DFT results

MgAl2GeO6 in R3, rhombohedral by SevenNet-l3i5 (machine-learned potential) → elastic modulus C44 104.8 GPa, Poisson's ratio (Hill) 0.255, longitudinal sound speed in the polycrystalline material 8.916 km s⁻¹, polycrystalline transverse sound velocity 5.111 km s⁻¹, Debye temperature derived from elastic moduli 802.8 K
LiFeI4 in I-4, tetragonal by PET-OMat-S (machine-learned potential) (remark: not the ground state) → elastic modulus C44 3.46 GPa, Poisson's ratio (Hill) 0.229, longitudinal sound speed in the polycrystalline material 1.321 km s⁻¹, polycrystalline transverse sound velocity 0.783 km s⁻¹, Debye temperature derived from elastic moduli 73.53 K